Calculated properties

CrGeO4(1 1 0) surface [#109], 8.8 Å slab
functional: GGA-PBEsol
work function φ: 6.5 eV

Cd4SnSe5 (cadmium tin selenide) [#139], (1 0 0) slab, 6.0 Å slab
functional: HSE
remark: doubtful
density of states within about 0.2 eV of the Fermi energy: 0.217 states/eV per atom

Cd5Hg2S6Se [Imm2]
functional: r2SCAN+D3(BJ)-ATM
calculated largest energy gap near the Fermi level: 0.672 eV
calculated energy gap between occupied and unoccupied states: 0.672 eV

BaWO4 [C2/c]
functional: DD-RSH-CAM
calculated largest energy gap near the Fermi level: 8.405 eV
calculated energy gap between occupied and unoccupied states: 8.405 eV